First-principles data

## Li2La2Ge3 [Cmcm]
LAK results
ΔEf: -0.7 eV atom⁻¹